gaseous SeO2Br, name: bromodioxoselenium by binary-encounter-Bethe (BEB) theory on G0W0 levels//ωB97X-D3(BJ) (remark: not checked against measurements) → Maxwellian electron-impact ionization rate coefficient at T_e = 2 eV 1.6e-16 m³/s, Maxwellian electron-impact ionization rate coefficient at T_e = 3 eV 1.6e-15 m³/s, Maxwellian electron-impact ionization rate coefficient at T_e = 5 eV 1.2e-14 m³/s, Maxwellian electron-impact ionization rate coefficient at T_e = 10 eV 6.7e-14 m³/s
gaseous IrH2Cl, name: chlorodihydridoiridium by binary-encounter-Bethe (BEB) theory on G0W0 levels//ωB97X-D3(BJ) (remark: not checked against measurements) → Maxwellian electron-impact ionization rate coefficient at T_e = 2 eV 4.7e-16 m³/s, Maxwellian electron-impact ionization rate coefficient at T_e = 3 eV 3.4e-15 m³/s, Maxwellian electron-impact ionization rate coefficient at T_e = 5 eV 2e-14 m³/s, Maxwellian electron-impact ionization rate coefficient at T_e = 10 eV 9.2e-14 m³/s
gaseous GaEtCl2, name: dichloro(ethyl)gallium by binary-encounter-Bethe (BEB) theory on G0W0 levels//ωB97X-D3(BJ) (remark: not checked against measurements) → Maxwellian electron-impact ionization rate coefficient at T_e = 2 eV 2.7e-16 m³/s, Maxwellian electron-impact ionization rate coefficient at T_e = 3 eV 2.7e-15 m³/s, Maxwellian electron-impact ionization rate coefficient at T_e = 5 eV 1.9e-14 m³/s, Maxwellian electron-impact ionization rate coefficient at T_e = 10 eV 1.1e-13 m³/s
gaseous Ru(iPrCp), name: (isopropylcyclopentadienyl)ruthenium by binary-encounter-Bethe (BEB) theory on G0W0 levels//ωB97X-D3(BJ) (remark: not checked against measurements) → Maxwellian electron-impact ionization rate coefficient at T_e = 2 eV 3.4e-15 m³/s, Maxwellian electron-impact ionization rate coefficient at T_e = 3 eV 1.6e-14 m³/s, Maxwellian electron-impact ionization rate coefficient at T_e = 5 eV 6.6e-14 m³/s, Maxwellian electron-impact ionization rate coefficient at T_e = 10 eV 2.6e-13 m³/s